HSE run on ferroelectric orthorhombic HfO₂, Y_Hf defect, charge +1, spin 1, about C1 symmetry, nucleus: O with 3 Hf at 2.07 to 2.18 Å, 6.69 Å from the atom with the most spin (remark: a lower, rearranged state exists; the defect's images may have set the spin's place; the electron may be partly the host's own) finished: ¹⁷O principal hyperfine coupling constant (smallest in magnitude) = 0.23 MHz, ¹⁷O A-tensor eigenvalue of intermediate magnitude = 0.32 MHz, ¹⁷O A-tensor eigenvalue of largest magnitude = -10.4 MHz, core-polarization contribution to the ¹⁷O isotropic hyperfine coupling constant = 2.97 MHz